Compound & Space group & System & Theory & Remark & Result \\
\hline
gaseous MoF5(OH) & - & name: pentafluoro(hydroxo)molybdenum & binary-encounter-Bethe (BEB) theory on Hartree-Fock orbitals with an ωB97M-V threshold & not checked against measurements; Hartree-Fock's electronic state may differ from DFT's & electron collisional ionisation rate coefficient in a Maxwellian plasma with kT_e = 2 eV 1.2e-17 m³/s; electron collisional ionisation rate coefficient in a Maxwellian plasma with kT_e = 3 eV 2.3e-16 m³/s; electron collisional ionisation rate coefficient in a Maxwellian plasma with kT_e = 5 eV 3.3e-15 m³/s; electron collisional ionisation rate coefficient in a Maxwellian plasma with kT_e = 10 eV 3.1e-14 m³/s \\
InGaZnO$_4$ in the amorphous state & - & O vacancy (charge +1; the missing O was bonded to 1 In, 1 Ga and 2 Zn; nearest metals Ga at 1.8 Å, Zn at 2.1 Å, Zn at 2.1 Å, In at 2.7 Å and In at 3.2 Å) & LAK on r2SCAN geometries & not checked against measurements; a learned potential made the glass; this form is never the stable one in HSE06 & RMS field spread σ$_B$ of the whole In, Ga and H EPR hyperfine pattern about its center of gravity 49.7 mT; RMS field spread σ$_B$ of the whole In, Ga and H EPR hyperfine pattern about its center of gravity (largest single-nucleus contribution excluded) 7.8 mT; spin participation ratio (as a fraction of a cell of about 170 atoms) 0.053 \\
the gas-phase dissociation HfCpH⁻ → HfCp + H⁻ & - & - & ωB97M-V//ωB97X-D3(BJ) & not checked against measurements & ΔE of dissociation at 0 K 2.64 eV \\
the reaction Ru(tmm)(CO)3* + O* → Ru(CH2C(CH)CH2)(CO)3* + OH* on Ru(10-11) & - & tmm: trimethylenemethane & optB88-vdW//rev-vdW-DF2 & the same calculation in rev-vdW-DF2 missed its lab check & activation energy relative to the separately adsorbed reactants 1.43 eV \\
a-InGaZnO (In:Ga:Zn = 10:1:1) & - & In atom (bonded to 7 O at 2.09 to 2.58 Å), defect-free quenched configuration #3 & HSE06 on r2SCAN geometries & such values missed their lab check, which had only other elements; a learned potential made the glass & ¹¹⁵In NQCC (C_Q) -217 MHz \\
monoclinic PtIn & C2/m & r²SCAN geometry, b < c < a setting & LAK + Boltzmann transport with a constant mean free path & the same calculation in r2SCAN missed its lab check; so anisotropic that a polycrystal's value can lie far from the mean & ordinary Hall effect (OHE) coefficient averaged over orientations at 295 K (weak field, negative for electrons) 0.050 ×10⁻¹⁰ m³/C \\
reaction of adsorbed H$_2$ with adsorbed Cl to give adsorbed HCl and adsorbed H on the Si-terminated (110) surface of Mo$_3$Si & - & - & r2SCAN+rVV10//rev-vdW-DF2 & not checked against measurements & ΔE$_{rxn}$ (species adsorbed separately) 1.06 eV \\
SiO$_2$(101) (α-cristobalite) with a surface hydroxyl density of 4.9 nm⁻² in the form of single silanols & - & etch step (*NH)2(*O)SiF + HF(g) → (*NH)(*O)SiF2···*NH2 (HF adding across the Si-N back bond; NH in place of two of the site's O neighbours), periodic surface cell, 1.63 nm² in area & ωB97M-V//r2SCAN+rVV10 with a CCSD(T) cluster correction & not checked against measurements & E$_{ads}$ before reaction (negative = bound) -0.41 eV; reaction energy from the separated reactants to the product -0.25 eV \\
amorphous In-Ga-Zn oxide (In:Ga:Zn = 3:1:2) & - & H atom (neighbours In at 1.74 Å (which has 4 O); nearest O at 2.53 and 2.82 Å) at interstitial H (charge -1; as H on metal; nearest metals In at 1.7 Å, Ga at 2.9 Å, In at 3.0 Å, In at 3.4 Å and In at 3.4 Å) & r2SCAN & such values missed their lab check, which had only other elements; a learned potential made the glass; usually not the lowest form at this charge & ²H quadrupole coupling constant C_Q 0.059 MHz; quadrupolar asymmetry parameter η$_Q$ 0.06 \\
GaAs:Bi (F-43m, N_Bi = 6.9×10²⁰ cm⁻³, 3.12% of As sites) & - & regularly spaced neutral dopants, constrained to the pristine r2SCAN cell, no SO coupling & HSE06 on r2SCAN geometries & not checked against measurements & E$_c$(L) − E$_{CBM}$ in the undoped host 0.411 eV; Δ(E$_L$ − E$_c$) of the L conduction valley on doping 0.000 eV \\
the gas-phase oxidative addition IrH(CO)3 + SiH4 → IrH2(SiH3)(CO)3 & - & - & CCSD(T)//ωB97X-D3(BJ) & the same calculation in ωB97M-V missed its lab check on transition metals' reaction enthalpies & enthalpy change from reactants to products at 298 K -115.6 kJ/mol \\
α-Al2O3 & R-3c & N on O's site, neutral, 1 unpaired electron, 1e20 defects/cm³ & HSE06 (partly with r2SCAN force constants) + T-matrix and Boltzmann transport & the same calculation in r2SCAN missed its lab check; leaves out scattering by the defect's spin or reorientation & lattice thermal conductivity perpendicular to the c axis at 300 K 35.8 W/m-K; c-axis lattice thermal conductivity κ$_L$ at 300 K 37.5 W/m-K \\
4H-SiC & P6$_3$mc & ($\mathrm{N_{C}}$–$\mathrm{v_{Si}}$) defect complex, 4H polytype, charge -1, Cs symmetry, atom: the defect's N, with 3 Si as neighbours & RPBE at r2SCAN's lattice & - & ω$_E$ (stiffest axis, all other atoms clamped) 752 cm-1 \\
HfF$_4$ (amorphous) & - & reaction Hf* + F* + H2(g) → HfH* + HF(g) at a top Hf atom (originally bonded to 6 F), periodic surface cell, 1.39 nm² in area & ωB97M-V//r2SCAN+rVV10 & not checked against measurements; one site of one small amorphous model & reaction energy of the ligand's uptake 2.18 eV \\
hafnon (HfSiO$_4$) & - & $\mathrm{v_{Hf}}$ defect, charge +1, spin 1/2, about C1 symmetry, nucleus: Hf with 8 O at 2.11 to 2.29 Å, 4.22 Å from the atom with the most spin & DD-PBE0 on HSE06 geometries & the state is in doubt; the isotropic part lacks core polarization & isotropic component of the ¹⁷⁷Hf hyperfine tensor -1.26 MHz; axial part (A∥ − A$_{iso}$)/2 of the ¹⁷⁷Hf hyperfine tensor 0.13 MHz \\
YF$_3$(010) & - & reaction Y* + 3 F* + 3 HNMe2(g) → Y vacancy + Y(NMe2)3(g) + 3 HF(g) at a top Y atom (originally bonded to 8 F), periodic surface cell, 1.66 nm² in area & RPBE//r2SCAN+rVV10 & r2SCAN+rVV10 missed its lab check on which materials etch & energy of the overall reaction per atom removed 8.09 eV \\
gas-phase reaction Hf(CH3)2Cp2 + Si(O)(OSiH3)2 → Hf(OSi(OSiH3)2(cyclo[CHCHCHCHCH]))(CH3)2Cp & - & second reactant: a molecular model of a silanone, which is an Si=O; surface modeled: silica & ωB97X-D3(BJ) & - & q(Hf) (Hirshfeld, product) 0.68 e; Hirshfeld (stockholder) charge on the silicon atom at the site of reaction in the product 0.55 e \\
c-Si & - & ($\mathrm{Ge_{Si}}$–$\mathrm{Zn_{Si}}$) defect complex, charge +1, spin 3/2, about C3v symmetry, nucleus: Si with 4 Si at 2.36 Å, 5.95 Å from the atom with the most spin, mean of 6 alike & PBEsol on HSE06 geometries & the ground state is unsure; probably depends on the cell's size; sensitive to the k-mesh; the isotropic part lacks core polarization & A$_{iso}$(²⁹Si) -2.41 MHz; anisotropic ²⁹Si hyperfine constant b (A∥ = a + 2b) -1.22 MHz \\
surface reaction NH$_2$N(ads) → NH$_2$(ads) + N(ads) on the Mo/N termination of β-Mo$_2$N(001) & - & - & harmonic transition-state theory on optB88-vdW//rev-vdW-DF2 & the same calculation in rev-vdW-DF2 missed its lab check on barriers & log10 of the forward rate coefficient in s⁻¹ at 200 °C 11.6; log10 of the forward rate coefficient in s⁻¹ at 300 °C 11.9; log10 of the forward rate coefficient in s⁻¹ at 400 °C 12.2; lg(k$_{rev}$/s⁻¹) at 300 °C, site-normalised, unit coverages -4.9 \\
Mo_5 on clean tetragonal W$_2$N(001) (β-Mo$_2$N structure) & - & not reacted with the substrate & PBEsol & the same calculation in r2SCAN+rVV10 missed its lab check; rests on an intact structure that is metastable against reacting with the surface; the surface is metastable, as it has a lower form & energy of the heaped or upright form less the flat-lying form 0.16 eV \\
tetragonal CuAl$_2$ & I4/mcm & off-center F_Cu & PBEsol + defect scattering theory & not checked against measurements & orientationally averaged specific residual resistivity (dilute limit) 7.31 μΩ cm per at.% \\
single copper adatom on copper (111) with gold on a quarter of the top-layer lattice sites & - & - & PBEsol & the same calculation in r2SCAN+rVV10 missed its lab check on metal adatoms; the added element's arrangement is assumed & adatom adsorption energy, E$_{ads}$ = E(slab+atom) − E(slab) − E(atom) -3.056 eV \\
Rh/O/Rh sandwich with fcc (001) leads and an O coverage of 6.9 atoms/nm² & - & sequence from the lowest layer up, close-packed atomic rows parallel to each other & r2SCAN & an idealized interface; a lower structure may exist & Bader charge per area on the O (positive = electron loss) -5.2 e/nm² \\
conversion of [WO$_2$(OH)$_2$(H$_2$O)$_2$] to [WO$_2$F(OH)(H$_2$O)$_2$] in water with uptake of HF and release of H$_2$O & - & - & LC-ωPBE-D3(BJ)/SMD//B3LYP-D4 with no outer waters & not checked against measurements, and ωB97M-V/SMD's mean absolute error on binding constants is 8.1 log units & log10 equilibrium constant (25 °C) 7.4 \\
substitutional nitrogen impurity (N_O) in an amorphous oxide of In and Zn in the atomic ratio 5:1 & - & in place of an O atom that had three In nearest neighbors at 2.09, 2.10 and 2.16 Å & DD-PBE0 & a learned potential made the glass; not checked against measurements, and a related check on crystals missed; one site in one model; may include the glass's own relaxation & (+/−) charge transition level below the CBM 0.45 eV; (+/−) charge transition level above the VBM 2.09 eV \\
surface reaction HfCl$_3$(a) → HfCl$_2$(a) + Cl(a) on the Si termination of HfSi(210) (unit cell axes b < c < a) & - & - & harmonic transition-state theory on rev-vdW-DF2 & this method missed its lab check on barriers & log10 of the forward rate coefficient in s⁻¹ at 200 °C 3.6; log10 of the forward rate coefficient in s⁻¹ at 300 °C 5.1; log10 of the forward rate coefficient in s⁻¹ at 400 °C 6.2; lg(k$_{rev}$/s⁻¹) at 300 °C, site-normalised, unit coverages 10.0 \\
orthorhombic antipolar Hf$_{0.5}$Zr$_{0.5}$O$_2$ (space group No. 61, Pbca) containing gadolinium on 6.25% and tantalum on 6.25% of its cation sites & - & σ = 0, single SQS configuration, Hf$_{14}$Zr$_{14}$Gd$_2$Ta$_2$O$_{64}$ & r2SCAN+rVV10 & - & effective number of nearest neighbors of Ta 6.8; mean bond length around Ta 2.052 angstrom; effective number of nearest neighbors of O 3.4; mean bond length around O 2.138 angstrom \\
the reaction Ni(tmeda)Cl2* + SiCl3* → Ni(tmeda)Cl* + SiCl4* on Si-terminated NiSi2(111) & - & tmeda: tetramethylethylenediamine & RPBE//rev-vdW-DF2 & close to its periodic image, so may depend on the cell's size; the path may rise further; only an estimate, as no saddle converged & activation energy relative to the separately adsorbed reactants 0.94 eV \\
monoclinic HfO2 & P21/c & Re on Hf's site, net spin 1 μB at charge -2 and 0 μB at charge -3, in a metastable form at charge -2 & DD-r2SCAN & one charge is never the lowest (negative U); such values missed their lab check & vertical optical emission energy, conduction band to defect, charge -2 before capture 0.29 eV; vertical photoionisation energy for electron release from charge state -3 2.11 eV \\
*CH$_2$CHCHCCCH$_2$ → *CH$_2$CCCHCHCH + *H on the Al/Ir-terminated IrAl(110) facet & - & - & RPBE//rev-vdW-DF2 & not checked against measurements & ΔE$_{rxn}$ (species adsorbed separately) -0.05 eV \\
gas-phase reaction SiH3(NMe2) + NH3 → SiH2(NH2)(NMe2) + H2 & - & - & transition-state theory on r2SCAN-D4//PBE0-D3(BJ) & not checked against measurements; the barrier from the reactants' complex may be much higher & common logarithm of the pseudo-unimolecular rate constant in s⁻¹ at 200 °C with the co-reactant at 100 Pa -12.5; common logarithm of the pseudo-unimolecular rate constant in s⁻¹ at 300 °C with the co-reactant at 100 Pa -10.0; common logarithm of the pseudo-unimolecular rate constant in s⁻¹ at 400 °C with the co-reactant at 100 Pa -8.2 \\
the aqueous cleavage of the Ge-Si bond of GeH(SiH3)(OH)-SiH3 (a cluster model of SiGe) by HF & - & 3 further explicit waters, etchant at 1 mol/L, associative path & r2SCAN-D4/SMD//B3LYP-D4 & this method missed its lab check & free energy of the pre-reaction complex with respect to the isolated reactants at 25 °C 12.9 kJ/mol; relative Gibbs free energy of TS1 (Ge-F bond forming and 4 H transfers, 25 °C, separated reactants set to zero) 51.2 kJ/mol; relative Gibbs energy of the intermediate adduct (25 °C, separated reactants taken as zero) 10.2 kJ/mol; Gibbs energy change from the separated reactants to transition state 2 (Ge–Si bond scission accompanied by 2 hydrogen transfers) at 25 °C 148.8 kJ/mol; Gibbs free energy of the product complex relative to the separated reactants at 25 °C -3.0 kJ/mol \\